GGA-PBEsol predicts that neutral interstitial H in ferroelectric lithium tantalate in R3c, #161 (40-atom cell) has a largest shift of a host atom of 1.079 Å.
GGA-PBE predicts that a neutral O vacancy (site 1 of 6) in Hf₃ZrO₈ in Amm2, #38 (24-atom cell) has a largest shift of a host atom of 0.099 Å.
GGA-PBE gives a neutral Cu interstitial in ScCuOTe in Pmm2, #25 (32-atom cell) a largest shift of a host atom of 0.604 Å.
GGA-PBE gives neutral interstitial F in InGa₂As₃ in P3m1, #156 (24-atom cell) a largest shift of a host atom of 0.238 Å.
r²SCAN gives a neutral C interstitial in smithsonite (zinc carbonate) (40-atom cell) a largest shift of a host atom of 0.737 Å.
GGA-PBEsol predicts that a neutral H interstitial in RuIr in P-6m2 (36-atom cell) has a largest shift of a host atom of 0.050 Å.
rev-vdW-DF2 gives a neutral Ge interstitial in Ge₂InSbSe₅ in P3m1, #156 (36-atom cell) a largest shift of a host atom of 0.541 Å.
rev-vdW-DF2 gives a neutral Mo interstitial in WMoTe₄ in P-6m2, #187 (24-atom cell) a largest shift of a host atom of 1.495 Å.
GGA-PBE gives neutral interstitial Li in zinc silicon nitride in R3m, #160 (28-atom cell) a largest shift of a host atom of 2.015 Å.
GGA-PBE predicts that a neutral H interstitial in Ru2B3 in P63/mmc (40-atom cell) has a largest shift of a host atom of 0.044 Å.
GGA-PBEsol gives neutral interstitial Li in Pb₂SnSe₃ in P-3m1, #164 (24-atom cell) a largest shift of a host atom of 0.262 Å.
GGA-PBEsol gives a neutral Li interstitial in CaCH2O3Cl in C2/m (32-atom cell) a largest shift of a host atom of 1.512 Å.